With PET-OMat-S (machine-learned potential), we obtain for rhombohedral Ga2In3P2As3 in #160 a B0 of 55 GPa.
With DFT (PBE), we obtain for cubic HgZnY2 in #225 a density of states within about 0.4 eV of the Fermi energy of 0.920 states/eV per atom, an orientationally averaged unscreened plasma frequency of 3.673 eV, a directionally averaged resistivity–mean free path product of 13.63 10⁻¹⁶ Ω m² and an excess enthalpy over a mechanical mixture of Pm-3m YZn and Pm-3m YHg of 10.91 meV per atom.